Crystal, System, Method, Result
gaseous Sc(HCOO)Cp2, -, ωB97X-D3(BJ), dipole moment 0.60 D
single gas-phase pair of neutral Os and Au atoms, "sign convention: + for a positive Au end, state: lowest found", scalar-relativistic r2SCAN, dipole moment (1.6 Å apart) -0.15 D; dipole moment (1.8 Å apart) 0.58 D; dipole moment (2 Å apart) -0.30 D; dipole moment (2.2 Å apart) -0.73 D; dipole moment (2.4 Å apart) -1.23 D
gaseous IrH(SiHCl2)(acac)(CO)2, acac: acetylacetonate, ωB97X-D3(BJ), dipole moment 5.78 D
gaseous Mo(CO)2(PF3), name: dicarbonyl(trifluorophosphine)molybdenum, ωB97M-V without VV10//ωB97X-D3(BJ), dipole moment 6.26 D
gaseous Ru(NH2)2(CO)3, -, ωB97X-D3(BJ), dipole moment 1.11 D
gaseous W(C5H12N2S)(CO)5 (C5H12N2S has SMILES CN(C)C(=S)N(C)C), "from the crystal with space group P21/c, 4 formula units per primitive cell", rev-vdW-DF2, dipole moment 10.88 D; lowest harmonic wavenumber 22 cm-1; mean W-C bond length 2.030 Å; mean W-S bond length 2.593 Å
gaseous InCl(NH2)2, -, PBE0-D3(BJ), dipole moment 3.49 D; HOMO energy -7.43 eV; computed HOMO-LUMO gap 5.86 eV; zero-point energy 134.7 kJ/mol; standard entropy at 298 K 357 J/(mol K); harmonic wavenumber of the strongest infrared band 456 cm-1
gaseous TiEtCl2, name: dichloro(ethyl)titanium, ωB97M-V without VV10//ωB97X-D3(BJ), dipole moment 3.23 D
single gas-phase pair of neutral Be and Pt atoms, "sign convention: + for a positive Pt end, state: lowest found", scalar-relativistic r2SCAN, dipole moment (1.6 Å apart) -0.96 D
gaseous c-C3F6O, name: hexafluoropropylene oxide, ωB97M-V without VV10//ωB97X-D3(BJ), dipole moment 0.43 D; mean static electronic polarizability 6.66 Å³
single gas-phase pair of neutral Cr and Ir atoms, "sign convention: + for a positive Ir end, state: lowest found", scalar-relativistic r2SCAN, dipole moment (1.3 Å apart) -0.16 D; dipole moment (1.4 Å apart) -0.29 D; dipole moment (1.5 Å apart) -0.44 D; dipole moment (1.6 Å apart) -0.69 D; dipole moment (1.8 Å apart) -1.66 D; dipole moment (2 Å apart) -2.87 D
gaseous IO2, name: iodine dioxide, ωB97M-V without VV10//ωB97X-D3(BJ), dipole moment 3.93 D
gaseous GaMe(OMe)2, -, PBE0-D3(BJ), dipole moment 1.94 D; HOMO energy -7.47 eV; computed HOMO-LUMO gap 6.92 eV; zero-point energy 313.4 kJ/mol; standard entropy at 298 K 418 J/(mol K); harmonic wavenumber of the strongest infrared band 1120 cm-1
gaseous Ir(MeCp)(C2H4)2, -, PBE0-D3(BJ), dipole moment 1.94 D; HOMO energy -5.83 eV; computed HOMO-LUMO gap 5.65 eV; zero-point energy 582.2 kJ/mol; standard entropy at 298 K 451 J/(mol K); harmonic wavenumber of the strongest infrared band 3112 cm-1
gaseous Hf(OH)4, -, PBE0-D3(BJ), dipole moment 0.01 D; HOMO energy -8.64 eV; computed HOMO-LUMO gap 8.15 eV; zero-point energy 127.1 kJ/mol; standard entropy at 298 K 417 J/(mol K); harmonic wavenumber of the strongest infrared band 4024 cm-1
gaseous Pt(CO)4, -, PBE0-D3(BJ), dipole moment 0.00 D; HOMO energy -7.80 eV; computed HOMO-LUMO gap 6.83 eV; zero-point energy 81.7 kJ/mol; standard entropy at 298 K 411 J/(mol K); harmonic wavenumber of the strongest infrared band 2141 cm-1
gaseous AlEtCl, name: chloro(ethyl)aluminium, ωB97M-V without VV10//ωB97X-D3(BJ), dipole moment 2.12 D
an isolated pair of neutral O and Ru atoms, "lowest electronic state found, positive if the Ru end is positive", scalar-relativistic r2SCAN, dipole moment (1 Å apart) -3.99 D; dipole moment (1.1 Å apart) -3.07 D; dipole moment (1.2 Å apart) -2.05 D; dipole moment (1.3 Å apart) -0.31 D; dipole moment (1.4 Å apart) 0.62 D; dipole moment (1.5 Å apart) 1.75 D
gaseous [Zn(SMe)2]2, -, PBE0-D3(BJ), dipole moment 0.36 D; HOMO energy -6.49 eV; computed HOMO-LUMO gap 5.17 eV; zero-point energy 413.6 kJ/mol; standard entropy at 298 K 599 J/(mol K); harmonic wavenumber of the strongest infrared band 405 cm-1
gaseous TeCl(OiPr), name: chloro(isopropoxo)tellurium, ωB97M-V without VV10//ωB97X-D3(BJ), dipole moment 2.19 D
gaseous GeMe(NMe2)3, -, PBE0-D3(BJ), dipole moment 0.78 D; HOMO energy -5.66 eV; computed HOMO-LUMO gap 5.39 eV; zero-point energy 744.3 kJ/mol; standard entropy at 298 K 540 J/(mol K); harmonic wavenumber of the strongest infrared band 2952 cm-1
gaseous PtHMe3, name: hydridotrimethylplatinum, ωB97M-V without VV10//ωB97X-D3(BJ), dipole moment 0.54 D
single gas-phase pair of neutral Ca and Fe atoms, "sign convention: + for a positive Fe end, state: lowest found", scalar-relativistic r2SCAN, dipole moment (1.1 Å apart) 1.02 D; dipole moment (1.2 Å apart) 0.35 D; dipole moment (1.3 Å apart) -0.38 D; dipole moment (1.4 Å apart) -4.50 D; dipole moment (1.5 Å apart) -4.64 D; dipole moment (1.6 Å apart) -4.73 D
single gas-phase pair of neutral Be and Ca atoms, "sign convention: + for a positive Ca end, state: lowest found", scalar-relativistic r2SCAN, dipole moment (0.7 Å apart) 3.66 D; dipole moment (0.8 Å apart) 4.15 D; dipole moment (0.9 Å apart) 4.63 D; dipole moment (1 Å apart) 5.03 D; dipole moment (1.1 Å apart) 5.26 D; dipole moment (1.2 Å apart) 5.30 D